Simulation summary

gas-phase dissociative ionization e⁻ + BH2(iPr) → BH2⁺ + iPr + 2 e⁻ / ωB97M-V//ωB97X-D3(BJ) (remark: not checked against measurements) / thermochemical threshold at 0 K: 12.38 eV
α-cristobalite SiO2(101) with 4.9 single silanols per nm², etch step (*O)3SiF + HCl(g) + H2O(g) → (*O)2SiClF + *OH + H2O(g) (HCl breaking the Si-O back bond, with H2O as the proton's relay), 1.63 nm² cell / HSE06-D3(BJ)//r2SCAN+rVV10 / calculated band gap of the thin slab before the reaction step, including surface states: 7.75 eV / highest occupied level of the slab relative to the vacuum level before reaction: -9.15 eV / energy of the lowest unoccupied state of the initial slab, referenced to vacuum: -1.40 eV / calculated HOMO–LUMO gap of the thin slab after the step (including surface states, any gaseous product removed): 7.43 eV / E_HOMO of the reacted slab (E_vac = 0, any gas product removed): -8.80 eV / vacuum-aligned lowest unoccupied level of the product slab, free of gaseous products: -1.38 eV
Mo(NH2)I2* → MoI2* + NH2* on the Mo/N-terminated β-Mo2N(001) surface / RPBE//rev-vdW-DF2 (remark: the program warned about an electronic state; the barrier may be far too high, as the path may not begin at the reactant's lowest pose) / energy barrier for the surface reaction from the adsorbed initial state: 0.73 eV
pair of neutral Si and V atoms in vacuum, lowest state found, head-on (180° c.m. scattering), c.m. energies / scalar-relativistic Hartree-Fock (remark: not checked against measurements) / distance of closest approach r_0 at E = 1000 eV: 0.4407 Å / distance of closest approach r_0 at E = 3000 eV: 0.2883 Å
substitutional Hf at a lattice site 4.5 Å below the stepped Rh(211) surface / BEEF-vdW on rescaled rev-vdW-DF2 geometries (remark: the same calculation in rev-vdW-DF2 missed its lab check on pure metals) / substitution energy of Hf for Rh relative to bulk Hf and bulk Rh: -2.30 eV
reaction of H3O⁺(aq) with the SiGe model cluster GeH2(SiH3)-OH that hydrolyzes the Ge–O bond, 3 additional explicit H₂O, etchant at 1 mol L⁻¹, associative reaction path / r2SCAN-D4/SMD//B3LYP-D4 (remark: this method missed its lab check) / relative Gibbs energy of the pre-reactive complex (25 °C, separated reactants as zero): 19.6 kJ/mol / Gibbs free energy of the first transition state (Ge-O bond formation and H transfer) relative to the separated reactants at 25 °C: 29.0 kJ/mol / Gibbs free energy change for forming the intermediate adduct from the separated reactants at 25 °C: 24.1 kJ/mol / product-complex free energy at 25 °C, referenced to the free reactants: 19.5 kJ/mol
amorphous InGaZnO4 of low density (5.53 g/cm³), O atom (bonded to 2 In and 1 Zn at 1.97 to 2.09 Å), defect-free, quenched sample 1 / LAK on r2SCAN geometries (remark: such values missed their lab check; a learned potential made the glass) / C_Q(¹⁷O): 3.87 MHz
F/Mo(110) with 14.3 F atoms nm⁻² adsorbed on the originally clean surface, reaction F(g) → F(surface), simulation cell with a 0.84 nm² cross-section parallel to the surface / RPBE//r2SCAN+rVV10 (remark: r2SCAN+rVV10 missed its lab check) / average reaction energy from zero to this coverage: -4.51 eV
ligand redistribution Al(CH3)2Cl(g) + AlI3(g) → Al(CH3)2I(g) + AlClI2(g) / collision-limit rate theory on ωB97M-V//ωB97X-D3(BJ) (remark: not checked against measurements; no saddle was found, and the real rate may be far lower) / log10 of an upper limit on the rate constant (cm³ molecule⁻¹ s⁻¹) at 100 °C in the high-pressure limit: -9.8 / log10 of an upper limit on the rate constant (cm³ molecule⁻¹ s⁻¹) at 200 °C in the high-pressure limit: -9.7 / log10 of an upper limit on the rate constant (cm³ molecule⁻¹ s⁻¹) at 300 °C in the high-pressure limit: -9.7 / log10 of an upper limit on the rate constant (cm³ molecule⁻¹ s⁻¹) at 400 °C in the high-pressure limit: -9.6
aqueous reaction in which H2O2 combined with NH3 oxidizes the silicon–silicon bond of Si(SiH3)F2-SiH3 (a molecular model of silicon), 3 additional explicit water molecules, 1 M preassociated etchant, stepwise oxidation / r2SCAN-D4/SMD//B3LYP-D4 (remark: this method missed its lab check) / relative Gibbs energy of the pre-reactive complex (25 °C, separated reactants as zero): 20.7 kJ/mol / Gibbs free energy of the first transition state (Si-O bond formation and H transfer) relative to the separated reactants at 25 °C: 16.3 kJ/mol / Gibbs free energy change for forming the intermediate adduct from the separated reactants at 25 °C: -16.4 kJ/mol / ΔG(TS2) vs. separated reactants (Si–O forming, Si–Si and O–O breaking, 25 °C): -22.9 kJ/mol / product-complex free energy at 25 °C, referenced to the free reactants: -554.3 kJ/mol
gas-phase dissociation guan → (CH3)2NC(N)NCH(CH3)2 + iPr, parent molecule: the neutral radical of the N,N'-diisopropyl-2-dimethylamidoguanidinato ligand / B2GP-PLYP-D3(BJ)//ωB97X-D3(BJ) (remark: not checked against measurements) / bond cleavage energy at 0 K: 3.03 eV
the reaction SiCl3N(CH3)2* → N(CH3)2* + SiCl3* on Ru/Si-terminated CsCl-type RuSi(110) / rev-vdW-DF2 (remark: this method missed its lab check; only an estimate, as no saddle converged) / energy barrier for the surface reaction from the adsorbed initial state: 1.06 eV / apparent activation barrier, referenced to the gas-phase reactant: 0.32 eV
unsupported 6-cation-layer Hf0.5Zr0.5O2 (001) slab cleaved from the tetragonal P42/nmc phase, hkl relative to a 3.6 Å × 3.6 Å × 5.2 Å cell, alternating Hf and Zr cation planes, each surface covered with 3 H2O per 26 Å² cell / r2SCAN+rVV10 (remark: not checked against measurements; the film left that phase as it relaxed, and what it became depends on the search) / effective CN in cation plane 1, numbered from the surface inward and averaged over both faces: 6.8 / effective CN in cation plane 2, numbered from the surface inward and averaged over both faces: 6.7 / effective CN in cation plane 3, numbered from the surface inward and averaged over both faces: 6.7
reaction Ta((CH3)3CN)(N(CH3)2)3* → Ta((CH3)3CN)(N(CH3)2)2* + N(CH3)2* on Al-terminated Al3Ta(110) / harmonic transition-state theory on RPBE//rev-vdW-DF2 / log10 of the reverse rate coefficient in s⁻¹ per surface site at 300 °C, for unit coverages of the reacting species: -1.4 / log10 of the reactive uptake coefficient per gas-surface collision at T = 300 °C: -16.7
NH3(ads) on Al3Ti(110) with Al termination / rev-vdW-DF2 (remark: this method missed its lab check) / E_ad (negative = bound): -0.83 eV
H atom in an interstitial site of the asymmetric 70° (10 -6 -4 1)/(8 -6 -2 -9) GB in hcp Ru, site at rank 14 of 112 in descending stability according to a machine-learned interatomic potential, solute atoms per area 0.99 nm⁻² / DFT (PBEsol) (remark: not checked against measurements) / solute segregation energy with respect to the most stable solute site in bulk Ru (negative for attraction): -0.27 eV